DFT results

- Ta2Nb3C2N3 in P3m1, neutral C interstitial, 40-atom cell: HISS density of states within about 0.4 eV of the Fermi level 0.217 states/eV per atom
- SnRa2 in Fm-3m, No. 225: HSEsol theoretical band gap 0.2 eV
- Al2CoRh in Fm-3m, No. 225, (110) surface plane, 4.1 Å film: WC (remark: doubtful: it includes the strain energy of another functional's geometry) surface energy 2.3 J/m²
- Nb2TaHf3C6 in C2/m, No. 12, (010) surface plane, 4.8 Å film: HSE12s work function 3.8 eV
- Mo3Ta4 in C2/m, No. 12, (100) surface plane, 10.1 Å film: optB86b-vdW density of states within about 0.2 eV of the Fermi level 0.863 states/eV per atom
- Ga2InAsSb2 in P3m1, No. 156, Se_{Sb} (next to 1 Ga and 3 In), 1 in 8: DFT-r2SCAN lattice constant a 4.328 Å, lattice constant c 10.65 Å, mean distance from the doped site to its 4 nearest neighbours 2.703 Å, change in volume per atom -0.446 %
- MnTa4Si in P4/mcc, No. 124, (101) surface plane, 5.8 Å film: DFT-r2SCAN mean distance to the nearest neighbour 2.489 Å, distance between the film's outermost nuclei 4.269 Å, shortest distance between two atoms 2.343 Å
- CuCa2O3 in Immm, No. 71, (100) surface plane, 4.8 Å film: DFT-r2SCAN density of states within about 0.2 eV of the Fermi level 0.304 states/eV per atom
- RbKSc2S4 in P-6m2, Ca substituting for Sc, 1 in 8: DFT-PBEsol substitution energy 1.9 eV
- A15 Ta3Si: DFT-PBEsol energy of formation -0.3 eV per atom [expt.: Ta3Si (P42/n): formation enthalpy -154 kJ/mol (298 K)]
- MoWTa2Se8 in P3m1, No. 156, vanadium dopant on a Ta site (site 2 of 2), 1 in 6: HSE06+D3(BJ) largest spin moment on one atom 1.914 μB
- Zr5Fe4Co in P4/mmm, (110) surface, 6.6 Å film: DFT-HSE06 (remark: doubtful) density of states within about 0.2 eV of the Fermi level 0.528 states/eV per atom, spin polarisation near the Fermi level -4.34 %
- Pd5S2 in P-1, No. 2, Mn_{Pd} (10-fold site), 1 in 20: r²SCAN+rVV10 (remark: doubtful: it includes the strain energy of another functional's geometry) substitution energy -1.0 eV
- AgPt2Mg6 in P-3m1, No. 164, (10-10) surface plane, 11.9 Å film: PET-MAD-S 1.6 (machine-learned potential) surface energy 1.2 J/m²
- ZrHfN2 in Pmmn, No. 59, (100) surface plane, 14.1 Å film: MACE-MPA-0 (machine-learned potential) surface energy 2.2 J/m²
- Hf4ZnInC2 in P-6m2: PET-MAD-S 1.6 (machine-learned potential) shear modulus (Hill average) 83.70 GPa, Young's modulus (Hill average) 204.3 GPa, elastic constant C11 265.9 GPa, elastic constant C12 58.23 GPa, elastic constant C13 56.89 GPa, elastic constant C33 224.8 GPa
- Mg3In2O6 in R3m, Pb substituting for In (5-fold site), 1 in 6: B3LYP (remark: doubtful: the cells may differ in a second way, such as a distortion that only some of them made, so their differences needn't come from the stated change) theoretical widest gap near the Fermi level 1.523 eV, net spin moment of the cell 0.500 μB, largest spin moment on one atom 0.109 μB
- GaBP2 in Pmc21, No. 26: DFT-HSE06 theoretical widest gap near the Fermi level 0.876 eV, theoretical gap between filled and empty levels 0.876 eV
- CoMgLiNaF6 in R3, No. 146: MACE-MPA-0 (machine-learned potential) shear modulus (Hill average) 35.03 GPa, Young's modulus (Hill average) 89.24 GPa, elastic constant C11 113.4 GPa, elastic constant C12 40.22 GPa, elastic constant C13 44.31 GPa, elastic constant C33 106.9 GPa
- MnAuAg in I4mm, (110) surface, 11.7 Å film: DFT-HSE06 (remark: doubtful) spin polarisation near the Fermi level -18.33 %
- Hf2Zr2Ti3N7 in R3m, Pb substituting for Ti (site 3 of 3), 16.7% Pb: DFT-r2SCAN change in volume per atom 7.682 %
- NbFeO4 in C2/m, No. 12, S_{O} (site 2 of 4), 1 in 24: r²SCAN+rVV10 (remark: not the ground state; doubtful: it includes the strain energy of another functional's geometry) substitution energy 3.4 eV
- TaSrNO2 in I4cm, No. 108, Vac_{N}^{0}, 40-atom cell: DFT-r2SCAN (remark: doubtful) net spin moment of the cell 1.099 μB
- V2CaO5 in Pmmn, No. 59: DFT-HSE06 (remark: doubtful) theoretical widest gap near the Fermi level 3.374 eV